Crystal; System; Functional; Remark; Height of H above the clean surface's top atoms [Å]; Displacement of H from the lattice site [Å]; Distance from H to the nearest Ir [Å]; Bader charge of H [e]; Largest displacement of a host atom [Å]
H substituting for one Ir atom 0.7 Å beneath the stepped Ir(211) surface; H sits at the side of the vacancy, whose formation is included; rev-vdW-DF2; metastable, as the impurity lies lower away from the site; -0.42; 1.65; 1.80; -0.09; 0.12